Simulation summary

At the PBE+D3(BJ) level, Mo4SSe7 (Pm) shows a mean Mo-site bond distance (CN = 6) of 2.512 Å.
At the GGA-PBEsol level, orthorhombic Hf2Mo3SiCN3 (Imm2, No. 44) (remark: doubtful: the cells may differ in a second way, such as a distortion that only some of them made, so their differences needn't come from the stated change) shows a mean Mo-site bond distance (CN = 6) of 2.332 Å.